Simulation summary

Calculations on rhombohedral Pt₃PdFe₃ in R3 (on the lattice of Co3PdFe3) with PBEsol yield a mean nearest-neighbour (NN) spacing of 2.474 Å and an average Pt-site bond length (12 nearest neighbors) of 2.543 Å.
Calculations on rhombohedral GaAl₄As₅ in R3m with PBEsol yield an isotropic aggregate V_P of 5.582 km s⁻¹, a shear sound speed (polycrystalline) of 3.163 km s⁻¹ and a Debye temperature derived from elastic moduli of 369.2 K.